Computed values

| compound | symmetry | theory | remark | enthalpy of formation [eV per atom] |
|---|---|---|---|---|
| Y2BiO2 | I4/mmm | r2SCAN | - | -2.96 |
| Pb2Sn2SSe3 | Pmm2 | LDA | doubtful: it includes the strain energy of another functional's geometry | -0.47 |